Tb₂O₃ (P3̄m1) (+2% biaxial strain in the (0001) plane) was studied in PBEsol (remark: doubtful: the cells may be in different spin or electronic states, so their differences needn't come from the stated change), where its cell parameter along the c axis equals 5.660 Å, its volumetric mass density equals 8.852 g cm⁻³, its mean nearest-neighbour (NN) spacing equals 2.305 Å, its longest Tb bond length in the first coordination shell equals 2.575 Å and its relative change in the (0001) interplanar spacing equals -1.830 %. Experimentally, unstrained Tb2O3 (cubic, Ia-3) has a density of 7.81 g/cm³. MgCuP (P4/nmm) was studied in MS2, where its electron effective mass equals 0.47 mₑ. Within r²SCAN, V₆GeSi (Pm3̄) (at 6 GPa) is found to have a unit-cell parameter a of 4.666 Å, a volumetric mass density of 6.642 g cm⁻³ and a mean nearest-neighbour (NN) spacing of 2.363 Å. Within PBEsol, MgBi4O8 (P-1) is found to have a heat of formation of -1.38 eV/atom. Within r2SCAN+D3(BJ), VNi₂Te₆ (C2/m) is found to have a heat of formation of -0.27 eV/atom. Within PBEsol, RuPtCuAl₃ (Cmmm) is found to have an atomic volume of 13.5 Å3/atom. In2B3N5 (I-4m2) was studied in MACE-MPA-0 (machine-learned potential) (remark: doubtful: the cell is unstable against strain in DFT), where its bulk elastic modulus equals 245 GPa. In₂Pb (Fm3̄m) was studied in vdW-DF-cx (remark: without LO-TO splitting), where its highest optical phonon frequency at Γ equals 93 1/cm. Ru2CuAl3 (P4/mmm) was studied in HSE06, where its DOS within ~0.2 eV of E_F equals 0.202 states/eV per atom. CdZnSnO₄ (Pmma) (-2% uniaxial strain along [001]) was studied in HSE06@PBE, where its calculated direct gap E_g,dir equals 2.145 eV. Within TASK, α-rhombohedral B is found to have a directionally averaged hole effective mass (harmonic mean) of 0.246 mₑ. Measurements on B (β-rhombohedral, R-3m) find a hole mass of 1.8 m_e. Within r²SCAN, LiTaIrAl (F4̄3m) is found to have a heat of formation of -0.75 eV/atom. Within SCAN+rVV10, NaBe₄Bi₃ (R3̄m) is found to have a heat of formation of 0.29 eV/atom. Within DD-r2SCANH, C6H8O4 (P1) (at 3 GPa) (remark: doubtful: the cell's symmetry or starting geometry may have kept it from a lower structure) is found to have a calculated E_g of 6.62 eV. Within r²SCAN, Y₄SnGeSe₂ (P2/m) is found to have a power reflection coefficient at 589 nm of 36.45 %, a n at 589 nm of 2.936, a n at 193 nm of 1.859 and an imaginary part of the refractive index at 193 nm of 1.937. Ti4VC2N3 (R3m) was studied in r2SCAN-L, where its DOS within ~0.2 eV of E_F equals 0.351 states/eV per atom. LiScRhPt (F4̄3m) was studied in HSE06, where its bulk elastic modulus equals 131 GPa. MgIn₂SiO₆ (R3̄) was studied in HSE06, where its calculated direct gap E_g,dir equals 3.829 eV and its directionally averaged hole effective mass (harmonic mean) equals 1.947 mₑ. Within r²SCAN, KB2AsO6 (R-3) is found to have a heat of formation of -2.12 eV/atom. Within GAM, SrTe₃ (P4̄2₁m) (remark: doubtful) is found to have an average ε_∞ of 11.04 and a n_avg (long-wavelength limit, mean over directions) of 3.323. Within r²SCAN, Sr₃Au₂Sn₃Pb (P1) (Cm order with 33% unlike pairs) (remark: doubtful: this method may have relaxed the cell to another structure than the given one) is found to have a DOS within ~0.4 eV of E_F of 0.422 states/eV per atom. Within HSE06, MgVF₅ (C2/c) is found to have a heat of formation of -3.44 eV/atom. Within SOGGA11, keatite (SiO2) (P43212) (+2.4% shear strain between [001] and [110]) (remark: doubtful) is found to have a directionally averaged hole effective mass (harmonic mean) of 3.476 mₑ. stibivanite (Sb₂VO₅) (C2/c) (spins ferromagnetic) was studied in r²SCAN, where its total magnetic moment per atom equals 0.12 μB per atom.